Calculated properties

compound & case & functional & remark & ω$_{max}$(Γ) [1/cm] \\
\hline
WSeTe & freestanding sheet & rev-vdW-DF2 & without LO-TO splitting & 274 \\
gallium nitride (GaN) & freestanding sheet & r2SCAN+D4 & without LO-TO splitting & 739 \\